Formula	Space group	Functional	Result
SrRh2Ge2	I4/mmm	DFT-r2SCAN	shear modulus 60 GPa; Young's modulus 147 GPa
CsTh2Te6	Amm2	r2SCAN+rVV10	volume 38 Å³ per atom